First-principles data

Compound & Symmetry & System & Theory & Remark & Result \\
\hline
(001)-oriented Ir$_{5}$Rh$_{4}$ surface & Immm & t$_{film}$ = 11.4 Å & HISS & - & calculated E$_{g}$ 0.00 eV \\
SrUSe$_{2}$O$_{8}$ & P$\bar{1}$ & - & PBEsol+SOC & - & calculated largest energy gap near the Fermi level 1.774 eV; calculated energy gap between occupied and unoccupied states 1.774 eV \\
(010)-oriented Y$_{2}$ScZr$_{3}$N$_{6}$ surface & C2/m & t$_{film}$ = 9.8 Å & DFT-r2SCAN & - & vacuum work function 2.69 eV \\
Ta$_{2}$RuRhCo$_{2}$Al$_{2}$ & P$\bar{4}$m2 & - & PBEsol+DMFT & - & largest lasting magnetic moment of any d shell in the paramagnetic regime 0.691 Bohr magnetons; largest instantaneous d-electron local moment 1.513 Bohr magnetons; mass enhancement m*/m 1.947 \\
La$_{3}$Cu & Imm2 & neutral La on the Cu site, periodic cell with 36 atoms & DFT-PBEsol & - & DOS within ~0.4 eV of E$_{F}$ 1.214 states/eV per atom \\
BeZnTe$_{2}$ & - & film, in (010) orientation,, ~8 Å slab cut parallel to {11-20} of the hexagonal parent structure, with Se occupying the outermost Te sites & rev-vdW-DF2 & - & VBM depth below vacuum 5.72 eV \\
Mg$_{2}$Ni$_{3}$O$_{8}$ & C2/m & - & DFT-HSE06 & - & calculated largest energy gap near the Fermi level 2.708 eV; calculated energy gap between occupied and unoccupied states 2.708 eV \\
Hf2CuIn & I4/mmm & - & DFT-HSE06 & doubtful: it includes the strain energy of another functional's geometry & formation energy per atom -0.18 eV/atom \\